DFT results

| Compound | System | Theory | Remark | Result |
|---|---|---|---|---|
| unsaturated bond on a Si atom bonded to three O atoms, close to the interface of SiO2 on Si0.75Ge0.25(110) strained to match Si | 4.3 Å into the amorphous SiO2 from interface 2, total charge 0, reaction: Si-H + HF → Si-F + H2 | RPBE | one path at one site in one model; not checked against measurements | energy of the initial state with respect to a lone neutral passivated site and a free HF molecule 0.18 eV; TS energy vs. isolated neutral passivated site + HF(g) 1.78 eV; asymptotic reaction energy (separated reactants to separated products) -1.11 eV |
| As_2O≡Ga• near Al2O3 on cation-terminated In0.5Ga0.5As(001) | 0.5 Å into the In0.5Ga0.5As from interface 1, the upper cation-terminated (001) face of In0.5Ga0.5As against Al2O3, total charge 0, reaction: Ga-H + HF → Ga-F + H2 | HISS | one path at one site in one model; not checked against measurements | energy of the initial state with respect to a lone neutral passivated site and a free HF molecule -0.21 eV; TS energy vs. isolated neutral passivated site + HF(g) 0.26 eV; energy of the final configuration relative to an isolated uncharged passivated centre and one HF molecule in vacuum -0.72 eV; asymptotic reaction energy (separated reactants to separated products) -0.77 eV |
| Si dangling bond backed by three C near the nitrided SiO2/4H-SiC interface on the polar faces | 0.7 Å into the 4H-SiC from interface 1, the Si face, (0001), of 4H-SiC against nitrided SiO2, total charge 0, reaction: Si-H + HF → Si-F + H2 | HISS | one path at one site in one model; not checked against measurements | energy of the initial state with respect to a lone neutral passivated site and a free HF molecule 0.02 eV; TS energy vs. isolated neutral passivated site + HF(g) 1.90 eV; asymptotic reaction energy (separated reactants to separated products) -1.18 eV |